Calculated properties

Calculations on Hg1 O7 S1 Se1 (space group No. 4) with HSE06+D3 yield a ΔEf of -0.80 eV atom⁻¹.
Calculations on the (01-12) surface plane of ordered In0.5Al0.5F3 (space group No. 148) (against: InP) with r2SCAN+rVV10 yield a depth of the valence band maximum below the vacuum level in semilocal DFT of 11.29 eV and an E_vac − E_CBM (semilocal DFT) of 5.05 eV.
Calculations on the C center in GaN with HSE06 with charge correction, and PBE+U band edges corrected to HSE06 yield an Et − Ev of 0.9545 eV.
Calculations on the (100) surface plane of Co-Ni-Be compound CoNiBe2 (space group No. 225) with RPBE yield a DFT (RPBE) adsorption energy for Cl* of -1.56 eV, a ΔE_OH* (RPBE) of -1.03 eV and a ΔE_Cl* − ΔE_OH* from RPBE of -0.53 eV.
Calculations on F–Si(NH)–Si–NH2 dimers at +1% strain with GGA-PBE yield an E_strain + E_steric of 0.92 eV per dimer and an E_ion of 4.22 eV.
With r²SCAN, we obtain for As3 Rh4 Te2 (space group No. 160) a mean atomic volume of 19.7 Å^3/atom.
Calculations on the In4AsP3 system at a strain level of +1.5 percent with VASP (HSE06, coarse mesh) yield a log10(direct Auger coefficient Cn) of -30.57 cm⁶/s and an energy of the lowest X or L valley above the Γ valley of 0.894 eV.
Calculations on Ga2In2P3As on GaAs at −1% strain, cation first with GGA-PBEsol yield a magnitude of the barrier strain of 1.90 %.